Computed values

DFT (r2SCAN) gives the F dopant at the O site of amorphous In-Zn-O with cation ratio In:Zn = 5:1 (at an O site originally bonded to In at 2.04 Å, In at 2.06 Å, In at 2.08 Å, Fermi level at the conduction band minimum, against ½F2 and ½O2) (remark: a learned potential made the glass; not checked against measurements; one site in one model; the ion has left its site, so it's more like an interstitial near a neutral vacancy; in a larger cell the conduction band may take its electrons) a formation energy at charge -1 of -0.03 eV.
DFT (r2SCAN) gives a Zn atom (neighbours O at 1.96, 2.02 and 2.04 Å; nearest metal Zn at 2.78 Å; 1.72 Å from the defect) with the most spin in its sphere at an O vacancy (charge +1; the missing O was bonded to 1 In and 2 Zn; nearest metals Zn at 1.7 Å, Zn at 1.9 Å, In at 2.4 Å, In at 3.4 Å and Zn at 3.6 Å) in amorphous In-Zn oxide (In:Zn = 1:1) (remark: not checked against measurements; a learned potential made the glass; it may ionize in a larger cell; the isotropic part lacks core polarization; this form is never the stable one in HSE06) a contact hyperfine coupling to the Zn-67 nucleus of 375 MHz, a smallest-magnitude principal value of the ⁶⁷Zn hyperfine tensor of 365 MHz, an intermediate-magnitude principal component of the zinc-67 hyperfine interaction of 365 MHz and a largest-magnitude principal value of the ⁶⁷Zn hyperfine tensor of 396 MHz.
B2GP-PLYP-D3(BJ)//ωB97X-D3(BJ) gives the dissociative attachment process e + SiClBr3 → Br + SiClBr2⁻ in the gas phase (remark: not checked against measurements) a thermodynamic threshold energy at 0 K of 0.78 eV.
LAK + Landauer transport gives the O-decorated (10-12)[1-210] symmetric tilt grain boundary in hcp Ru (interstitial, 2.92 solute atoms per nm²) (remark: the same calculation in r2SCAN missed its lab check on pure metals' clean boundaries) an impurity-induced excess boundary resistance (resistance × area) of 0.035 fΩ m², an area-specific resistance of 0.585 fΩ m², an average reflection probability R of 50.5 % and a G/A (Landauer) of 0.8639 ×10¹⁵ S/m².
DFT (r2SCAN) predicts that an O atom (bonded to 2 In and 2 Zn; 2.42 Å from the defect) at an O vacancy holding two H (charge +2; as one H on metal and a hydroxyl; the missing O was bonded to 1 In and 3 Zn; nearest metals Zn at 1.8 Å, In at 2.0 Å, Zn at 2.4 Å, Zn at 2.4 Å and In at 3.6 Å) in amorphous indium gallium zinc oxide with an atomic ratio of In:Ga:Zn = 5:1:6 (remark: such values missed their lab check; a learned potential made the glass; includes a lasting rearrangement of the glass) has a NQCC C_Q for ¹⁷O of -3.10 MHz and an EFG asymmetry parameter η of 0.23.
DFT (r2SCAN) gives a random bcc W0.917Re0.083 alloy a unit cell parameter a of 3.163 Å, a ⟨d(Re-Re)⟩ of 2.776 Å, a mean Re-W bond distance of 2.735 Å and a ⟨d(W-W)⟩ of 2.739 Å.
rev-vdW-DF2 gives Cu_5 adsorbed on pristine β-Si3N4(0001) (unreacted with the surface) (remark: the same calculation in r2SCAN+rVV10 missed its lab check; the program warned about an electronic state; the surface is metastable, as it has a lower form) an energy of the heaped or upright form less the flat-lying form of 0.28 eV.
rev-vdW-DF2 gives *RhF5 → *RhF4 + *F on the Al/Rh-terminated RhAl(110) facet (remark: this method missed its lab check) an E_TS − E_IS, with the adsorbed reactant as initial state of 0.02 eV.
PBEsol ΔSCF on r2SCAN geometries predicts that Sn incorporated on the Mg sublattice (Sn_Mg) in MgO (charge 0, atom: Sn with 6 O at 2.30 to 2.31 Å, part of the defect) (remark: such values missed their lab check, which had only other elements) has a ΔE_B(Sn 3d) relative to Sn_Mg (q = +2) of -2.58 eV.
optB88-vdW//PBE0-D3(BJ) gives the gas-phase reaction CH3CHNCH3 → CH3CHNCH2 + H (remark: not checked against measurements) a molar enthalpy of reaction at 298 K of 356.5 kJ/mol.
r2SCAN+rVV10 gives P21/c Hf0.5Zr0.5O2 with 3.12% of the cations replaced by Ba, charge-balanced by O vacancies at 1.56% site concentration (clamped to the polar phase's (001) plane at 0% biaxial strain, in its own lowest orientation, one quasi-random Zr16Hf15BaO63 cell) an average Bader charge of Ba of 1.53 e, an average Bader charge of Hf of 2.72 e, an average Bader charge of Zr of 2.68 e and an average Bader charge of O of -1.35 e.
scalar-relativistic ωB97M-V gives an isolated pair of neutral Se and W atoms (lowest electronic state found, head-on collision, by centre-of-mass energy) (remark: not checked against measurements; lacks spin-orbit coupling, which matters here) a distance of closest approach r_0 at E = 1 eV of 1.771 Å, a distance of closest approach r_0 at E = 3 eV of 1.715 Å, a distance of closest approach r_0 at E = 10 eV of 1.591 Å, a distance of closest approach r_0 at E = 30 eV of 1.407 Å, a distance of closest approach r_0 at E = 100 eV of 1.150 Å and a distance of closest approach r_0 at E = 300 eV of 0.908 Å.
B2GP-PLYP-D3(BJ)//ωB97X-D3(BJ) predicts that the gas-phase dissociation Rh(SiH3)(CO) → Rh(SiH3) + CO (remark: not checked against measurements) has a bond strength (BDE, 0 K) of 2.57 eV.
binary-encounter-Bethe (BEB) theory on Hartree-Fock orbitals with an ωB97M-V threshold predicts that gaseous MoCl5(NMe3) (name: pentachloro(trimethylamine)molybdenum) (remark: not checked against measurements; its ionization threshold is unsure; Hartree-Fock's electronic state may differ from DFT's) has a total electron ionization cross section at 10 eV of 0.305 Å², a total electron ionization cross section at 12 eV of 0.923 Å², a total electron ionization cross section at 15 eV of 3.57 Å², a total electron ionization cross section at 20 eV of 10.3 Å², a total electron ionization cross section at 30 eV of 19.8 Å² and a total electron ionization cross section at 50 eV of 27.8 Å².
scalar-relativistic PBE0 gives a pair of neutral He and O atoms in vacuum (lowest electronic state found, classical scattering by the repulsive part of the potential, by centre-of-mass energy) (remark: not checked against measurements) a σ_m at 100 eV of 0.545 Å², a σ_m at 300 eV of 0.258 Å², a σ_m at 1000 eV of 0.0831 Å² and a σ_m at 3000 eV of 0.0214 Å².
rev-vdW-DF2 gives the band of the antisymmetric N-C stretch of CH3 bonded to N (mixed with the skeletal bend at Si bonded to C, two N and O; rock of CH3 bonded to N; one mode per cell) at the reacting site after the step O-H* + SiMe2(NMe2)2 → O-SiMe(NMe2)2* + CH4 on a-SiO2 surface at a coverage of 4.1 OH/nm² (1.5 nm² cell) (remark: one small patch, and a learned potential made the glass; the product may have lower forms) an average length of the stretching bonds of 1.457 Å.
PBEsol + Boltzmann transport with a constant mean free path predicts that CaRu2As2 (I4/mmm, No. 139) (r2SCAN structure) (remark: not checked against measurements) has a three-axis-averaged transverse orbital Δρ/ρ(0) at Bℓ = 100 T nm (ℓ the mean free path) of 0.41 %, a three-axis-averaged transverse orbital Δρ/ρ(0) at Bℓ = 1000 T nm (ℓ the mean free path) of 16 %, an orbital Δρ/ρ (B ∥ I, three-axis average, Bℓ = 100 T nm) of 0.15 % and an orbital Δρ/ρ (B ∥ I, three-axis average, Bℓ = 1000 T nm) of 5.7 %.
RPBE//r2SCAN+rVV10 predicts that the etch step PF3(g) → F (on 1 Al) + PF2 (on 1 Al and 1 N) (PF3 breaking its P-F bond) on bare (10-10) surface of AlN (0.93 nm² cell) (remark: not checked against measurements) has an adsorption energy E_ads before reaction (negative = exothermic) of -0.26 eV and a reaction energy ΔE_r (product relative to isolated reactants) of -2.58 eV.
r2SCAN+rVV10 predicts that a single Co adatom on clean TaC(100) (unreacted with the surface) (remark: this method missed its lab check) has an adatom binding energy E_b, free-atom reference (positive = bound) of 2.98 eV.
HISS predicts that a stack of amorphous Al2O3 on monolayer MoS2 (interface 2) (remark: one small model of the interface; the same calculation in HSE06 missed its lab check) has a valence band offset (VBM of monolayer MoS2 less that of amorphous Al2O3) of 1.66 eV and a conduction band offset (CBM of amorphous Al2O3 less that of monolayer MoS2) of 2.70 eV.
ωB97M-V/C-PCM//B3LYP-D4 with no outer waters gives the aqueous equilibrium [WO2(OH)2(H2O)2] + H4SiO4 ⇌ [WO2(H3SiO4)(OH)(H2O)2] + H2O (ligand, in any protonation state: silicate) (remark: not checked against measurements, and ωB97M-V/SMD's mean absolute error on binding constants is 8.1 log units) a log_10 K (25 °C) of 2.8.
ωB97M-V//r2SCAN+rVV10 gives the reaction Zn* + 2 F* + NH3(g) → Zn vacancy + ZnF2(NH3)(g) at a top Zn atom (originally bonded to 4 F and 1 O) on fluorinated wurtzite ZnO(10-10), with 11.9 F per nm² (1.34 nm² cell) (remark: not checked against measurements; the surface is metastable, as it has a lower form) a net reaction energy per atom removed of 1.74 eV.
r2SCAN molecular dynamics predicts that one impact of a neutral 25 eV F atom on monoclinic HfO2(-111) after fluorination to a coverage of 18.3 F/nm² (incident along the normal, on a line that passes 1.14 Å from F 1.0 Å above the top and 1.30 Å from Hf 0.5 Å below the top, slab at 0 K) (remark: one trajectory, not a mean) has a final KE of the retained atoms (t = 252 fs) of 9.58 eV, a net potential energy gained by the end of the 252 fs simulation of 8.49 eV and a cumulative energy removed by heat-bath damping at the end of the run (t = 252 fs) of 7.36 eV.
DD-PBE0 on HSE06 geometries gives the H-P pair (H_i–P_C) in 4H-SiC (4H polytype, charge +1, spin 1/2, on the hexagonal site of C, about Cs symmetry, nucleus: Si with 3 C at 1.85 Å and 1 P at 2.15 Å, 2.48 Å from the atom with the most spin, mean of 2 alike) (remark: this charge is never the stable one) a Voronoi atomic spin population ρ of 0.015 electrons.
ωB97M-V/SMD//B3LYP-D4 predicts that the intermediate in the aqueous cleavage of the Si-Si bond of Si(SiH3)(OH)2-SiH3 (a cluster model of silicon) by HF with acetic acid (3 further explicit waters, etchant at 1 mol/L, its parts already together, associative path; at this point: adduct) has a Wiberg bond index of the Si–Si bond to the leaving group of 0.92, an IAO partial charge of the central Si of 1.12 e, a q_IAO(leaving Si) of 0.32 e and a WBI of the newly formed Si–F bond of 0.38.
B2GP-PLYP-D3(BJ)//ωB97X-D3(BJ) predicts that gaseous Si(CF3)Cl (name: chloro(trifluoromethyl)silicon) has an AEA of 1.75 eV.
HSE06 (partly with r2SCAN force constants) + T-matrix and Boltzmann transport predicts that Ca incorporated on the In sublattice (Ca_In) in ZnInGaO4 (R3m, No. 160) (ordered model, charge -1, no free-carrier scattering, averaged over directions) (remark: the same calculation in r2SCAN missed its lab check on dopants that give free carriers; the defect's scattering is probably a little low; the real, disordered material conducts heat much less well) has a threshold defect concentration (10% decrease in lattice thermal conductivity κ_lat, 300 K) of 1.5e+20 cm⁻³.
DFT (PBEsol) predicts that (111) cleavage of Co (Fm-3m, No. 225) (cut between atomic planes 2.00 Å apart) (remark: not checked against measurements) has a work of cleavage into two relaxed (1×1) surfaces of 4.92 J/m^2, a rigid W_sep (both faces together, unrelaxed) of 5.02 J/m^2, a maximum traction under rigid separation of 35.9 GPa, a crack opening at the maximum of the traction–separation curve of 0.55 Å and an unrelaxed cleavage energy per broken bond of 0.54 eV.
rev-vdW-DF2//r2SCAN+rVV10 predicts that the reaction Hacac → acac* + H* (by O-H scission; Hacac = acetylacetone (enol)) on Cu (111), bare (0.88 nm² cell) (remark: r2SCAN+rVV10 missed its lab check on barriers) has a surface reaction barrier starting from the adsorbed state of 1.08 eV and an E_TS relative to the separated reactants of 0.54 eV.
PW6B95-D3(BJ)//ωB97X-D3(BJ) gives the gas-phase reaction Mo(MeCp)(CO)(NO) + Si(NH2)4 → MoH(NHSi(NH2)3)(MeCp)(CO)(NO) (second reactant: a molecular model of an amino group; surface modeled: silicon nitride) (remark: not checked against measurements) an activation enthalpy ΔH‡ at 298 K for the singlet pathway from isolated reactants of -5.2 kJ/mol.
ωB97M-V//ωB97X-D3(BJ) predicts that removal of one neutral chlorine atom from gaseous SiClBr3⁻ to leave SiBr3⁻ (remark: not checked against measurements) has a ΔE_diss(0 K) of 2.49 eV.
r2SCAN+rVV10 predicts that HfCl4 adsorbed on bare Si0.5Ge0.5(100), with buckled dimers (p(2×2)) (coverage 0.82 per nm², intact) (remark: one random arrangement of the alloy) has a substrate deformation energy E_def,sub of 0.53 eV, an adsorbate distortion energy of 1.42 eV, an E_int between the deformed adsorbate and surface of -3.43 eV, an adsorption energy contribution from nonlocal vdW correlation of -0.42 eV, an adsorption ΔZPE of 0.01 eV and a highest adsorbate harmonic frequency of 372 cm^-1.